Calculations on a single Mo adatom on monolayer h-BN under 3% of biaxial tension with PBEsol (remark: the same calculation in r2SCAN+rVV10 missed its lab check on barriers; a barrier under about 0.01 eV isn't resolved; a closer site of lower spin may have been missed) yield a minimum activation energy for surface diffusion by hopping of 0.000 eV.
With rev-vdW-DF2, we obtain for a single V adatom on clean MgO(100) (remark: the same calculation in r2SCAN+rVV10 missed its lab check on barriers; assumes that the spin changes freely along the path; functionals disagree on its spin) a minimum activation energy for surface diffusion by hopping of 0.459 eV.
With PBEsol, we obtain for a single Fe adatom on bare β-Si3N4(0001) (remark: the same calculation in r2SCAN+rVV10 missed its lab check on barriers; the surface is metastable, as it has a lower form) a minimum activation energy for surface diffusion by hopping of 1.699 eV.
With r2SCAN+rVV10, we obtain for one Pt adatom on monolayer MoS2 stretched biaxially by 1.5% (remark: this method missed its lab check on barriers) a minimum activation energy for surface diffusion by hopping of 0.681 eV.
With RPBE, we obtain for a single Re adatom on clean TaC(100) (remark: the same calculation in r2SCAN+rVV10 missed its lab check on barriers; functionals disagree on its spin) a minimum activation energy for surface diffusion by hopping of 0.321 eV.
With rev-vdW-DF2, we obtain for a single Au adatom on clean RuAl(110) (remark: the same calculation in r2SCAN+rVV10 missed its lab check on barriers) a minimum activation energy for surface diffusion by hopping of 0.229 eV.
Calculations on a single Ag adatom on monolayer WS2 with HSE06//r2SCAN+rVV10 (remark: the same calculation in r2SCAN+rVV10 missed its lab check on barriers) yield a minimum activation energy for surface diffusion by hopping of 0.040 eV.
Calculations on a single V adatom on Cu(100) with RPBE (remark: the same calculation in r2SCAN+rVV10 missed its lab check on barriers) yield a minimum activation energy for surface diffusion by hopping of 0.452 eV and an activation barrier for atomic exchange between the adatom and the surface layer of 0.714 eV.
Calculations on a single Mo adatom on the Al(111) surface whose outermost layer is one-quarter Ta with RPBE (remark: not checked against measurements; the added element's arrangement is assumed) yield a minimum activation energy for surface diffusion by hopping of 1.128 eV and an activation barrier for atomic exchange between the adatom and the surface layer of 1.128 eV.
With PBEsol, we obtain for an individual Hf atom on the (111) surface of Rh (remark: the same calculation in r2SCAN+rVV10 missed its lab check on barriers) a minimum activation energy for surface diffusion by hopping of 0.324 eV.
Calculations on an individual Ir adatom on Au(111) at +3% (tensile) in-plane biaxial strain with PBEsol (remark: not checked against measurements; the adatom is metastable, as it's lower once it enters or rearranges the surface; functionals disagree on its spin) yield a minimum activation energy for surface diffusion by hopping of 0.194 eV and an activation barrier for atomic exchange between the adatom and the surface layer of 0.060 eV.
Calculations on a single W adatom on the Ru(0001) surface whose outermost layer is one-quarter Zn with r2SCAN+rVV10 (remark: not checked against measurements; the slab's magnetism may be an artefact; the added element's arrangement is assumed) yield a minimum activation energy for surface diffusion by hopping of 1.801 eV.
With rev-vdW-DF2, we obtain for a single Ir adatom on a MoSe2 monolayer (remark: the same calculation in r2SCAN+rVV10 missed its lab check on barriers) a minimum activation energy for surface diffusion by hopping of 1.121 eV.
With r2SCAN+rVV10, we obtain for a single Sb adatom on clean TiC(100) (remark: this method missed its lab check on barriers) a minimum activation energy for surface diffusion by hopping of 0.221 eV.
With RPBE, we obtain for a single Au adatom on bare CoSi2(111), ending in a Si-Co-Si trilayer (remark: the same calculation in r2SCAN+rVV10 missed its lab check on barriers) a minimum activation energy for surface diffusion by hopping of 0.386 eV.
With PBEsol, we obtain for a lone V ad-atom on Ag(111) (remark: the same calculation in r2SCAN+rVV10 missed its lab check on barriers) a minimum activation energy for surface diffusion by hopping of 0.036 eV.